{"compound": "W(110) with a (2×1) overlayer of 0.5 ML O in threefold hollow sites", "system": "reaction MoO2Cl2 → MoO2Cl* + Cl* at a full inhibitor layer of (dimethylamino)trimethylsilane (bound by SiMe3(NMe2) → SiC3H9* + C2H6N*; 1.2 per nm²), cell footprint 1.70 nm²", "method": "rev-vdW-DF2//r²SCAN+rVV10", "remark": "not checked against measurements", "adsorbed-product state energy with respect to the isolated reactants [eV]": -1.96}
{"compound": "amorphous HfO2 with 6.7×10¹⁴ OH/cm²", "system": "reaction O-H* + Hf(NMe2)4 → O-Hf(NMe2)3* + HNMe2 (Hf(NMe2)4 = tetrakis(dimethylamido)hafnium) at a full inhibitor layer of benzotriazole (bound by benzotriazole + OH* → C6H4N3* + H2O; 4.2 per nm²), less one molecule per cell,, cell footprint 1.19 nm²", "method": "r²SCAN+rVV10", "remark": "not checked against measurements; a surface atom is drawn up, over an unknown barrier; one patch of a glass that a learned potential made", "adsorbed-product state energy with respect to the isolated reactants [eV]": 0.64, "ΔEr for non-interacting reactants going to non-interacting products [eV]": 0.00}
{"compound": "clean (100)-oriented TiN surface", "system": "reaction TiBr4 → TiBr3* + Br* at a full inhibitor layer of aniline (bound by aniline → C6H6N* + ½ H2; 4.5 per nm²), less one molecule per cell,, cell footprint 1.78 nm²", "method": "rev-vdW-DF2//r²SCAN+rVV10", "remark": "not checked against measurements", "adsorbed-product state energy with respect to the isolated reactants [eV]": -0.53}
{"compound": "dehydrated amorphous SiO2 with 1.4 free OH groups per nm² and strained, exposed Si atoms", "system": "reaction O-H* + Mo(PhEt)2 → O-Mo(PhEt)(PhEt·H)* (Mo(PhEt)2 = bis(ethylbenzene)molybdenum), cell footprint 1.45 nm²", "method": "r²SCAN+rVV10", "remark": "not checked against measurements; one patch of a glass that a learned potential made; the slab has a lower form", "adsorbed-product state energy with respect to the isolated reactants [eV]": -0.57}